Computed values

InGa3Se2S2 (No. 156), point defect Li_i×, 32-atom cell, from the pure elements; MACE-MPA-0 (machine-learned potential) (remark: doubtful: it includes the strain energy of another functional's geometry); E_f -1.19 eV
MnO (No. 166), point defect V_O×, 28-atom cell, Mn-rich; DFT-PBE; E_f 1.41 eV
stishovite (SiO2) (P42/mnm), neutral O vacancy, under -3.6% of biaxial strain in the (001) plane, 24-atom cell, Si-rich; WC (remark: doubtful: it includes the strain energy of another functional's geometry); E_f 2.38 eV
In3AlP3Sb (No. 160), point defect V_Sb×, 32-atom cell, from the pure elements; DFT-PBEsol (remark: doubtful: it includes the strain energy of another functional's geometry); E_f 1.08 eV
ordered Ga0.5Al0.5As (No. 156), point defect Al_As× (next to 3 Al and 1 Ga), under -0.8% of biaxial strain in the (0001) plane, 36-atom cell, from the pure elements; PBE+D3 (remark: doubtful: it includes the strain energy of another functional's geometry); E_f 3.31 eV
SiC (No. 65), point defect C_Si×, 28-atom cell, C-rich; DFT (LDA) (remark: doubtful: it includes the strain energy of another functional's geometry); E_f 2.49 eV
ordered W0.5Mo0.5S2, point defect W_Mo× in a sheet, 36-atom cell, from the pure elements; DFT-r2SCAN; E_f 0.22 eV
half-Heusler ScPdSb, point defect V_Sc×, 24-atom cell, from the pure elements; DFT-r2SCAN (remark: doubtful); E_f 3.85 eV
Zr2CN (No. 166), point defect V_N×, 28-atom cell, from the pure elements; DFT-PBEsol; E_f 3.09 eV
In2AlGaO6 (No. 8), point defect Ga_In× (site 1 of 2), 30-atom cell, from the pure elements; DFT-PBE (remark: doubtful: it includes the strain energy of another functional's geometry); E_f -0.72 eV
ordered In0.5Ga0.5S (No. 187), point defect V_Ga×, 32-atom cell, from the pure elements; DFT (LDA) (remark: doubtful: it includes the strain energy of another functional's geometry); E_f 3.24 eV
ordered Ge0.2Si0.8 (No. 160), point defect V_Si× (site 1 of 8), 40-atom cell, Si-rich; DFT-PBEsol (remark: doubtful); E_f 2.98 eV
WMoCSi (No. 156), point defect C_i×, 36-atom cell, from the pure elements; PET-OMat-S (machine-learned potential); E_f 1.90 eV
cubic LuCu5, point defect V_Cu× (16-fold site), 24-atom cell, Cu-rich; PET-MAD-S 1.6 (machine-learned potential); E_f 1.23 eV
Li2NbBiO6 (R3), neutral Bi interstitial, 40-atom cell, from the pure elements; DFT-PBE; E_f -2.77 eV
TaNbSi2C4 (No. 156), point defect Ta_i×, 32-atom cell, from the pure elements; DFT-r2SCAN; E_f 2.48 eV
K2ZrO3 (No. 62), point defect O_i×, 24-atom cell, from the pure elements; DFT-r2SCAN; E_f 0.14 eV
Cu2InAlO4 (No. 164), point defect Cu_In×, 32-atom cell, from the pure elements; revPBE+D3(BJ) (remark: doubtful: it includes the strain energy of another functional's geometry); E_f 2.54 eV
InAs, point defect V_As×, 32-atom cell, In-rich; PET-OMat-S (machine-learned potential); E_f 1.72 eV
ZnI2O6 (No. 143), point defect Li_i×, 27-atom cell, from the pure elements; PBE+D3(BJ); E_f -1.76 eV
GeSi4C (No. 156), point defect V_Si× (site 2 of 4), 24-atom cell, from the pure elements; MACE-MPA-0 (machine-learned potential); E_f 2.13 eV
rutile HfO2, point defect V_Hf×, 24-atom cell, O-rich; WC (remark: doubtful: it includes the strain energy of another functional's geometry); E_f 7.11 eV
LuAlO3 (No. 8), point defect V_Al× (4-fold site), 30-atom cell, from the pure elements; PBE+D3(BJ) (remark: doubtful: it includes the strain energy of another functional's geometry); E_f 12.13 eV
InGaAl2O6 (No. 8), point defect V_O× (site 2 of 6), 30-atom cell, from the pure elements; SevenNet-0 (machine-learned potential) (remark: doubtful: it relaxed to a cell whose proportions differ from the given one's by over 8%); E_f 6.42 eV
rhombohedral GeTe, point defect V_Ge×, under -1.5% of biaxial strain in the (0001) plane, 32-atom cell, Ge-rich; DFT-PBEsol; E_f 0.54 eV
KAuF4 (No. 140), point defect F_i×, 24-atom cell, from the pure elements; DFT-PBE; E_f 0.36 eV
NbWAl6 (Cmmm), neutral Al vacancy (site 2 of 3), 32-atom cell, from the pure elements; DFT-PBEsol; E_f 1.10 eV
Ti4PtNi3Si4 (No. 6), point defect V_Si× (site 1 of 4), 24-atom cell, from the pure elements; DFT (LDA) (remark: doubtful: it includes the strain energy of another functional's geometry); E_f 4.37 eV
Nb8CN7 (P-3m1), neutral N vacancy (site 2 of 3), 32-atom cell, from the pure elements; PET-MAD-S 1.6 (machine-learned potential); E_f 2.10 eV
Hf2TiSe6 (No. 12), point defect V_Se× (next to 1 Hf and 2 Ti), 27-atom cell, from the pure elements; optB88-vdW (remark: doubtful: it includes the strain energy of another functional's geometry); E_f 2.53 eV
CaGa2S4 (No. 66), point defect F_i×, 28-atom cell, from the pure elements; SevenNet-0 (machine-learned potential); E_f -1.68 eV
BaSb2O6 (No. 162), point defect V_Sb×, 27-atom cell, from the pure elements; DFT-PBEsol; E_f 13.55 eV